Calculated properties

RPBE ΔSCF on r2SCAN+rVV10 geometries predicts that a Si atom (in SiH2; bonded to 2 H, and to Co and 2 Si of the surface) of reacted SiH2I2 (split into SiH2 (on Co and Si) and 2 × I (on Co and Si)) on uncovered (111) face of CoSi2 with a terminal silicon–cobalt–silicon trilayer (adsorbed at a surface density of 0.91 × 10¹⁴ per cm²) (remark: its lab check passed, but had no case like this; other products may be lower) has a Si 2p3/2 BE (vs. E_F, one-point calibration to experiment) of 99.49 eV and a binding energy offset of the silicon 2p3/2 photoemission peak from the substrate's own peak of 0.00 eV.
optB88-vdW//rev-vdW-DF2 gives Ni(111) with adsorbed CH2 (remark: the same calculation in rev-vdW-DF2 missed its lab check) a ΔE_form (ref. CH4(g) and H2(g)) of 0.90 eV.
HSE06 on r2SCAN geometries gives a Ga atom (neighbours O at 1.87, 1.90, 1.94 and 1.99 Å; H at 1.69 Å; nearest metal In at 3.10 Å; 1.69 Å from the defect) at interstitial H (charge -1; as H on metal; nearest metals Ga at 1.7 Å, In at 2.0 Å, In at 2.7 Å, Ga at 3.0 Å and In at 3.6 Å) in amorphous In-Ga mixed oxide with a molar In-to-Ga ratio of 1:1 (remark: such values missed their lab check; a learned potential made the glass; usually not the lowest form at this charge) a quadrupole interaction constant C_Q of the ⁷¹Ga nucleus of 10.9 MHz and an electric-field-gradient (EFG) asymmetry η of 0.41.
DFT (r2SCAN) predicts that C_Al-Zn_Al in α-Al2O3 (charge +2, C1 symmetry, local vibrational mode: the 2nd highest of 3) (remark: its lab check passed, but had no case like this) has a harmonic frequency ω of 1369 cm-1 and a harmonic vibrational wavenumber after ¹²C → ¹³C isotopic substitution of the defect's C of 1329 cm-1.
RPBE ΔSCF on r2SCAN+rVV10 geometries gives a surface Ru atom (bonded to H and 9 Ru, and to Se of the adsorbate; 0.1 Å above the adsorbate-free surface's top heavy atom; one of 2 alike) beside reacted H2Se (split into Se (on Ru) and 2 × H (on Ru)) on uncovered (0001) face of ruthenium (adsorbed at a surface density of 0.99 × 10¹⁴ per cm²) (remark: its lab check passed, but had no case like this; other products may be lower) a Ru 3d5/2 BE (vs. E_F, one-point calibration to experiment) of 279.77 eV and a binding energy offset of the ruthenium 3d5/2 photoemission peak from the substrate's own peak of -0.23 eV.
DD-PBE0 gives self-trapped holes (a peroxide at charge +2) in amorphous In-Zn oxide (In:Zn = 1:3) (on atoms within a few Å of an O site at the top of the valence band, originally bonded to Zn at 1.93 Å, Zn at 1.96 Å, Zn at 1.97 Å, Zn at 2.01 Å) (remark: a learned potential made the glass; not checked against measurements, and a related check on crystals missed; one site in one model) a transition level ε(2+/0) measured down from the CBM of 1.73 eV and a transition level ε(2+/0) measured from the VBM of 0.95 eV.
r2SCAN on r2SCAN+rVV10 geometries gives a surface Si atom (bonded to H and 2 Si, and to S of the adsorbate; 0.1 Å above the adsorbate-free surface's top heavy atom) beside reacted SO2 (inserted into a surface Si-Si bond) on Si(100)-(2×1), with one H on each dimer atom (coverage 0.85 per nm²) (remark: other products may be lower) a ground-state partial charge on Si from Bader analysis of 1.04 e and a Bader atomic charge q(Si) in the core-hole final state, hole charge counted of -0.27 e.
ωB97X-D3(BJ) gives gaseous MgF(OH)⁻ (doublet, anion of: fluoro(hydroxo)magnesium) a charge on the Mg atom from Hirshfeld population analysis (HPA) of -0.01 e, a charge on the F atom from Hirshfeld population analysis (HPA) of -0.50 e, a Hirshfeld charge on the hydroxyl group of -0.49 e, a spin population (Hirshfeld) of the magnesium atom of 0.90, a spin population (Hirshfeld) of the fluorine atom of 0.03 and a Hirshfeld N_α − N_β for the hydroxo ligand of 0.07.
transition-state theory on HSE06-D3(BJ)//r2SCAN+rVV10 gives tricarbonyl(cycloheptatriene)molybdenum adsorbed on a full inhibitor layer of acetic acid (bound by AcOH + NH2* → C2H3O2* + NH3; 4.3 per nm²) on a-Si3N4 with 4.3 NH2/nm² and 4.3 NH/nm² (1.16 nm² supercell) (remark: not checked against measurements; one patch of a glass that a learned potential made; the slab has a lower form; with estimated vibrations) an Arrhenius activation energy E_a,des for desorption of the intact molecule, T = 250 °C of 0.77 eV, a log10 of the first-order rate constant for molecular desorption in s⁻¹ at 150 °C of 8.8, a log10 of the first-order rate constant for molecular desorption in s⁻¹ at 250 °C of 10.5 and a log10 of the first-order rate constant for molecular desorption in s⁻¹ at 350 °C of 11.7.
hybrid DFT (HSE06) gives a V_Ga center in 3C-GaP (ground-state configuration in each charge state) (remark: not checked against measurements) a change in defect formation energy at -1.5% volumetric strain under hydrostatic deformation, charge state -1, Fermi level at the VBM of -80 meV, a change in defect formation energy at +1.5% volumetric strain under hydrostatic deformation, charge state -1, Fermi level at the VBM of 55 meV, an E_f(ε) − E_f(0) for charge state q = -1 with E_F at the VBM, biaxial strain ε = +2% in the (001) plane, most favorable orientation of -141 meV, a formation energy at -1% strain under [110] uniaxial stress relative to the unstrained crystal, charge state -1, energetically most favourable orientation, Fermi level at the valence band maximum of -102 meV and a formation energy at +1% strain under [110] uniaxial stress relative to the unstrained crystal, charge state -1, energetically most favourable orientation, Fermi level at the valence band maximum of -53 meV.
hybrid DFT (HSE06) predicts that a substitutional fluorine impurity (F_O) in amorphous In-Ga-Zn-O of composition In:Ga:Zn = 2:1:1 (O site originally coordinated by three In at 2.02, 2.06 and 2.12 Å, Fermi level at the CBM, relative to ½F2 and ½O2) (remark: a learned potential made the glass; not checked against measurements; one site in one model; the ion has left its site, so it's more like an interstitial near a neutral vacancy) has a defect formation energy E^f[X^q] for q = -1 of -0.16 eV.
CCSD(T)//ωB97X-D3(BJ) predicts that the gas-phase ion-pair formation e⁻ + tBuNHNH2 → NHtBu⁺ (rearranged) + NH2⁻ + e⁻ (parent molecule: tert-butylhydrazine) (remark: not checked against measurements) has a minimum energy thermochemically required for the reaction at 0 K of 6.99 eV.